Crystal	System	Functional	Remark	Mean size of the quadrupole coupling C_Q of ⁷¹Ga (over all) [MHz]	Mean size of the quadrupole coupling C_Q of ⁷¹Ga (over the 22 bonded to 4 O) [MHz]
low-density a-InGaZnO4 (ρ = 5.53 g/cm³)	24 Ga atoms, melt-quench model no. 4, without defects	LAK on r2SCAN geometries	such values missed their lab check; a learned potential made the glass	14.5	15.2